monoclinic RuLa₂Ca (100) surface (C2/m), 18.8 Å thick / rev-vdW-DF2 (remark: doubtful: it includes the strain energy of another functional's geometry) / surface energy per unit area: 0.53 J/m^2
rhombohedral TlRuF₆ (112̄0) surface (R3̄m), 7.7 Å thick / LDA (remark: doubtful: it includes the strain energy of another functional's geometry) / surface energy per unit area: 0.21 J/m^2
monoclinic BiMgS₂Br (100) surface (C2/m), 12.6 Å thick / HISS (remark: doubtful: it includes the strain energy of another functional's geometry) / surface energy per unit area: 0.35 J/m^2
half-Heusler CdNaAs (110) surface, 18.4 Å thick / r²SCAN / surface energy per unit area: 0.41 J/m^2
Cd2Zn3Se5 (R3m), (11-20) surface, 6.1 Å film / PET-MAD-S 1.6 (machine-learned potential) / surface energy per unit area: 0.41 J/m^2
rhombohedral KIBr₂ (101̄0) surface (R3̄m), 9.1 Å thick / r²SCAN / surface energy per unit area: 0.12 J/m^2
monoclinic ordered In₀.₂Ga₀.₂Al₀.₆As (010) surface (Cm), 8.1 Å thick / PET-OMAD-S (machine-learned potential) / surface energy per unit area: 0.68 J/m^2
orthorhombic PdSr₂Ba₃ (010) surface (Immm), 9.3 Å thick / PET-OMat-S (machine-learned potential) / surface energy per unit area: 0.26 J/m^2
monoclinic Al₃Ga₈ (100) surface (C2/m), 8.5 Å thick / LDA (remark: doubtful: it includes the strain energy of another functional's geometry) / surface energy per unit area: 0.71 J/m^2
orthorhombic Ru₅Nb₂Ta (100) surface (Pbam), 8.1 Å thick / HISS (remark: doubtful: it includes the strain energy of another functional's geometry) / surface energy per unit area: 3.38 J/m^2
trigonal Mg₂CaS₃ (112̄0) surface (P3̄m1), 9.4 Å thick / GGA-PBEsol / surface energy per unit area: 0.97 J/m^2
orthorhombic Al₂GaAs₃ (100) surface (Pmn2₁), 10.0 Å thick / r²SCAN / surface energy per unit area: 0.82 J/m^2
cubic PbF₃ (001) surface (Fm3̄m), 4.5 Å thick / PET-MAD-S 1.6 (machine-learned potential) / surface energy per unit area: 0.29 J/m^2
monoclinic SnIn₅Ag₂ (010) surface (Cm), 4.8 Å thick / optB88-vdW (remark: doubtful: it includes the strain energy of another functional's geometry) / surface energy per unit area: 0.49 J/m^2
tetragonal RuMnLaP₂ (100) surface (I4̄m2), 6.0 Å thick / MACE-MPA-0 (machine-learned potential) / surface energy per unit area: 1.45 J/m^2
orthorhombic Ag₃Pd₅ (110) surface (Fmmm), 6.8 Å thick / PET-MAD-S 1.6 (machine-learned potential) / surface energy per unit area: 1.27 J/m^2